DFT results

Task: estimate the rSCAN result for a two-dimensional (2D) nanosheet of Sb2Se3 in Pnma (2 layers thick).
Answer: computed band-gap energy 0.96 eV
In the lab, bulk Sb2Se3 (orthorhombic, Pnma) shows a band gap of 1.2 eV.

Task: estimate the DFT (PBE) result for Sc2InGaO6 in R3.
Answer: computed largest energy gap near the Fermi level 3.078 eV and computed E_gap (HOMO-LUMO) 3.078 eV

Q: What does DFT (PBEsol) give for CeAuSb2 in P4/nmm?
A: The average volume per atom is 23.8 Å^3/atom.

Q: What does optB86b-vdW give for the point defect V(Ga)× (site 2 of 3) in ordered Ga1.5Al0.5O3 in Cm (40-atom host supercell)?
A: The net magnetic moment of the simulation cell (spin only) is 3 μ_B and the largest single-site spin moment (m_max) is 0.616 μ_B.

Task: estimate the PBE+D3(BJ) result for a Zn3SSe2(100) slab in Cmc21 (film thickness 17.6 Å).
Answer: VBM depth below vacuum 5.80 eV

Task: estimate the DFT (PBE) result for N substituting for O (site 2 of 2) in GaAlO3 in R32 (4.17% N).
Answer: net magnetic moment of the simulation cell (spin only) 1 μ_B and largest single-site spin moment (m_max) 0.544 μ_B

Task: estimate the DFT (r2SCAN) result for ordered In0.75Al0.25As0.625P0.125Sb0.25 in Imm2.
Answer: average volume per atom 28.3 Å^3/atom

Task: estimate the r2SCAN+D3(BJ) result for a two-dimensional (2D) nanosheet of ordered Si1.5Ge0.5CO2 in C2 (2 layers thick) (remark: doubtful).
Answer: VBM depth below vacuum 6.30 eV